DFT results

Hf$_{2}$Cu$_{2}$Ga$_{3}$ (space group Cmcm) was studied in r2SCAN meta-GGA, where its interband part of Im ε(ω) at a photon energy of 3 eV equals 14 and its interband part of Im ε(ω) at a photon energy of 5 eV equals 13. Within r2SCAN meta-GGA, CaPdGa (space group P-62m) is found to have an interband part of Im ε(ω) at a photon energy of 3 eV of 7.6 and an interband part of Im ε(ω) at a photon energy of 5 eV of 4.4. Within r2SCAN meta-GGA, CaMg4Si3 (space group P4/mmm) is found to have an interband part of Im ε(ω) at a photon energy of 3 eV of 23 and an interband part of Im ε(ω) at a photon energy of 5 eV of 6.7. LaMg$_{9}$Al$_{3}$ (space group C2/m) was studied in r2SCAN meta-GGA, where its interband part of Im ε(ω) at a photon energy of 0.5 eV equals 97, its interband part of Im ε(ω) at a photon energy of 0.75 eV equals 80, its interband part of Im ε(ω) at a photon energy of 1 eV equals 65, its interband part of Im ε(ω) at a photon energy of 1.25 eV equals 56, its interband part of Im ε(ω) at a photon energy of 1.5 eV equals 44 and its interband part of Im ε(ω) at a photon energy of 2 eV equals 23. Ba2AgAu3 (space group Fmmm) was studied in r2SCAN meta-GGA, where its interband part of Im ε(ω) at a photon energy of 0.5 eV equals 24, its interband part of Im ε(ω) at a photon energy of 0.75 eV equals 20, its interband part of Im ε(ω) at a photon energy of 1 eV equals 9.4, its interband part of Im ε(ω) at a photon energy of 1.25 eV equals 10, its interband part of Im ε(ω) at a photon energy of 1.5 eV equals 14 and its interband part of Im ε(ω) at a photon energy of 2 eV equals 13. Within r2SCAN meta-GGA, NbPd9Al2 (space group P4/mmm) is found to have an interband part of Im ε(ω) at a photon energy of 0.5 eV of 30, an interband part of Im ε(ω) at a photon energy of 0.75 eV of 33, an interband part of Im ε(ω) at a photon energy of 1 eV of 42, an interband part of Im ε(ω) at a photon energy of 1.25 eV of 42, an interband part of Im ε(ω) at a photon energy of 1.5 eV of 44 and an interband part of Im ε(ω) at a photon energy of 2 eV of 42. GdPt2Sn (space group P63/mmc) was studied in r2SCAN meta-GGA, where its interband part of Im ε(ω) at a photon energy of 0.5 eV equals 37, its interband part of Im ε(ω) at a photon energy of 0.75 eV equals 27, its interband part of Im ε(ω) at a photon energy of 1 eV equals 36, its interband part of Im ε(ω) at a photon energy of 1.25 eV equals 21, its interband part of Im ε(ω) at a photon energy of 1.5 eV equals 15 and its interband part of Im ε(ω) at a photon energy of 2 eV equals 9.5. Mg$_{4}$Co$_{7}$Sb$_{6}$ (space group Im-3m) was studied in r2SCAN meta-GGA, where its interband part of Im ε(ω) at a photon energy of 0.5 eV equals 24, its interband part of Im ε(ω) at a photon energy of 0.75 eV equals 33, its interband part of Im ε(ω) at a photon energy of 1 eV equals 38, its interband part of Im ε(ω) at a photon energy of 1.25 eV equals 25, its interband part of Im ε(ω) at a photon energy of 1.5 eV equals 26 and its interband part of Im ε(ω) at a photon energy of 2 eV equals 20.